DFT results

## V12PtGe3 (space group Pmmm, No. 47)
DFT-r2SCAN results
V 3d contribution to N(EF) in states per eV per V atom: 1.17
Pt 5d contribution to N(EF) in states per eV per Pt atom: 0.23
Ge 4s contribution to N(EF) in states per eV per Ge atom: 0.016
Ge 4p contribution to N(EF) in states per eV per Ge atom: 0.15

## Ba2GaSnAs (space group P2_1/m, No. 11)
r²SCAN+rVV10 results
bulk/shear modulus ratio: 1.81
P-wave velocity VP: 3.26 km s⁻¹
shear wave velocity: 1.84 km s⁻¹
average sound velocity: 2.05 km s⁻¹
TD: 185 K
minimum phonon thermal conductivity: 0.36 W/mK